orthorhombic Rb2PbSnO4 (space group Pmn2_1) was studied in HSE06 hybrid DFT, where its calculated energy band gap equals 3.70 eV. Fr3NaMn2Cl8 (space group P-3m1) was studied in r2SCAN+U+rVV10, where its effective mass of conduction electrons within the a–b plane equals 0.46 m_0 and its conduction-band effective mass along c equals 0.50 m_0. Within r2SCAN+rVV10, monoclinic YAg2Cl5 (space group C2/c) is found to have a formation energy from the elements of -1.66 eV/atom. Sr2NiRhSn4 (space group Amm2) was studied in r2SCAN meta-GGA, where its 44 component of the elastic stiffness tensor in Voigt notation equals 23.7 GPa, its 55 component of the elastic stiffness tensor in Voigt notation equals 26.3 GPa and its 66 component of the elastic stiffness tensor in Voigt notation equals 56.1 GPa.